Simulation summary

cadmium germanium diarsenide (space group No. 38), biaxial ε∥ = -1%, (001) plane
functional: PBE
density of states within about 0.4 eV of the Fermi energy: 0.280 states/eV per atom
energy relative to the unstrained structure: 0.995 meV per atom
avg. in-plane stress (+ = tension): -0.567 GPa

BaSrRu2O6 (space group Pmma), Pmma order with 67% unlike pairs
functional: PBEsol
remark: doubtful
density of states within about 0.4 eV of the Fermi energy: 0.826 states/eV per atom

Hf3Zr4N7 (space group No. 12), biaxial ε∥ = +3%, (100) plane
functional: LDA
density of states within about 0.4 eV of the Fermi energy: 0.311 states/eV per atom
energy relative to the unstrained structure: 31.45 meV per atom
avg. in-plane stress (+ = tension): 14.40 GPa

CrVAs2Cl2 (space group No. 187), under uniaxial strain of -0.5% in the [11-20] direction
functional: rev-vdW-DF2
remark: doubtful
density of states within about 0.4 eV of the Fermi energy: 0.624 states/eV per atom
energy relative to the unstrained structure: -0.395 meV per atom
axial stress under uniaxial loading (tensile positive): -0.175 GPa